First-principles data

Q: What does r2SCAN give for Ta on the Al sublattice at the Σ5 (310)[001] symmetric tilt GB of Cu3Au-type Al3Sc (energetically preferred site, 1.06 nm² of boundary area per solute atom)?
A: The closest Ta-Al separation at the solute atom is 2.63 Å, the closest Ta-Sc separation at the solute atom is 3.09 Å, the Bader charge of the Ta solute is -1.65 e and the tantalum solute atomic volume from Voronoi analysis is 16.5 Å³.